Cu (Fm-3m, No. 225), Co-B pair (Co on Cu's site and interstitial B), separated by 3.06 Å, 3 host atoms adjacent to both, 6 Cu around B, 108-site supercell
functional: r²SCAN
closest B-Cu contact: 1.94 Å